Computed values

Q: What does r2SCAN+rVV10 give for rhombohedral Na3Y3PaSe8 in R-3m?
A: The maximum spin moment within an atomic sphere is 0.96 μB.